Simulation summary

Formula & Symmetry & System & Functional & Remark & top zone-centre optical mode [1/cm] \\
\hline
Pb3ZnS3Se & P3m1 & - & r²SCAN & without LO-TO splitting & 294 \\
monoclinic Cu2HgGeTe2SSe & Cm, #8 & +1.2% uniaxial strain along [001] & GGA-PBEsol & without LO-TO splitting & 301 \\
orthorhombic Y2NiSi & Amm2, #38 & - & MACE-MPA-0 (machine-learned potential) & without LO-TO splitting & 267 \\
orthorhombic LaBiAl2O6 & Imm2, #44 & +3% uniaxial strain along [100], other dimensions held & r²SCAN & without LO-TO splitting & 738 \\
ZrWS4 & P2/m & - & r2SCAN+D3(BJ) & without LO-TO splitting & 373 \\
orthorhombic Ga2Sb4N3As3 & Pmm2, #25 & on the lattice of Ga2Al4N3As3 & r²SCAN & without LO-TO splitting & 689 \\
AuGaS2 & Cc & - & GGA-PBEsol & without LO-TO splitting & 393 \\
NaSnBr3 & Cmc21 & +1% biaxial strain in the (010) plane & r2SCAN+rVV10 & without LO-TO splitting & 189 \\
cubic Cu3AsS4 & P-43m, #215 & +3% biaxial strain in the (111) plane, other dimensions held & r²SCAN & without LO-TO splitting & 299 \\
SrAu5 & P6/mmm & - & r²SCAN & without LO-TO splitting & 171 \\
AlB2-type NbB2 & P6/mmm, #191 & - & GGA-PBEsol & without LO-TO splitting & 809 \\
D03 Fe3Si & - & - & PET-OMat-S (machine-learned potential) & without LO-TO splitting & 337 \\
L12 Pt3Ag & Pm-3m & +1% uniaxial strain along [110] & PET-OMat-S (machine-learned potential) & without LO-TO splitting & 186 \\
HfVCN & Pmn21 & - & GGA-PBEsol & without LO-TO splitting & 779 \\
CsKIn2O2 & Cm & - & GGA-PBEsol & without LO-TO splitting & 378 \\
Cs4Au2SbAs & Amm2 & - & HSE & without LO-TO splitting & 201 \\